- BaSO3 (P21/m): vdW-DF2 cell volume per atom 17 Å3/atom
- Ba₃Hf₂O₉Pb (#164): r²SCAN cell length a 5.953 Å, unit-cell edge length c 7.295 Å, density ρ 8.307 g/cm^3, mean NN distance 2.261 Å
- BeBrCl₂Cs (#9), +2.4% uniaxial strain along [100]: r²SCAN strain energy Es 0.963 meV atom⁻¹, tension-positive uniaxial stress 0.396 GPa
- Cu₄GaSc (#216): PET-OMat-S (machine-learned potential) formation energy per atom -0.3 eV/atom
- Cu₅W (#155): LAK (remark: doubtful: the cells may be in different spin or electronic states, so their differences needn't come from the stated change) density of states within about 0.2 eV of the Fermi energy 0.394 states/eV per atom
- KRb₃Se₂ (#115): PET-OMat-S (machine-learned potential) bulk modulus B0 14 GPa
- NaGeO6I (P312): r²SCAN formation energy per atom -1.2 eV/atom
- MgSSeZn (#1), -1.2% biaxial strain in the (001) plane: r²SCAN strain energy Es 1.964 meV atom⁻¹, mean in-plane stress σ∥ (positive = tensile) -1.173 GPa
- MgSnBr6 (R-3), +3% biaxial strain in the (0001) plane, other dimensions held: r²SCAN computed VBM–CBM gap 1.6 eV
- CaLa2InS (P4/mmm): r²SCAN density of states within about 0.2 eV of the Fermi energy 0.488 states/eV per atom, Hill shear modulus 28.93 GPa, isotropic Young's modulus in the Voigt–Reuss–Hill (VRH) scheme 72.59 GPa, elastic constant C11 133.8 GPa, elastic constant C12 10.31 GPa, elastic constant C13 13.73 GPa
- Cs2GeP2 (Ibam): r2SCAN+SOC hole eff. mass (directional harmonic avg.) 0.961 m_e
- NaPSe₂ (#166): WC effective mass of electrons 0.15 m_e
- NbCoMo4 (Cmm2): MS0 density of states within about 0.2 eV of the Fermi energy 0.679 states/eV per atom
- BaPt₄Zn (#216): rSCAN density of states within about 0.2 eV of the Fermi energy 0.630 states/eV per atom
- AlGa₃P₄ (#156), +1.8% shear strain between [0001] and [1-100]: PET-MAD-S 1.6+D3(BJ) (machine-learned potential) strain energy Es 0.878 meV atom⁻¹, shear stress 0.757 GPa
- CaCdAg4S4 (C2/m): PET-OMAD-S+D3(BJ) (machine-learned potential) (remark: without LO-TO splitting) highest optical phonon frequency at Γ 282 1/cm
- FeVF6 (Fm-3m): LDA (remark: not the ground state; doubtful: the cells may be in different spin or electronic states, so their differences needn't come from the stated change) density of states within about 0.2 eV of the Fermi energy 1.475 states/eV per atom, degree of spin polarisation around EF 39.10 %
- MgAu2AgAl2 (P-3m1): HSE06 density of states within about 0.2 eV of the Fermi energy 0.247 states/eV per atom
- Al₂O₅Sn (#63): LAK computed minimum direct band gap 4.357 eV
- P₆SiSn₂Zn₃ (#5): PET-OMat-S (machine-learned potential) (remark: without LO-TO splitting) highest optical phonon frequency at Γ 450 1/cm
- CsH₂P (#44): GGA-PBEsol formation energy per atom -0.3 eV/atom
- CuGe₂LaNi (#119), on the lattice of LaCuAuGe2: r2SCAN+rVV10 density of states within about 0.2 eV of the Fermi energy 0.487 states/eV per atom
- Ge₂Mo₃SiTi₃ (#189), +1% uniaxial strain along [0001]: HSE06 computed VBM–CBM gap 0.0 eV
- B₂CTe (#122): LDA formation energy per atom 0.4 eV/atom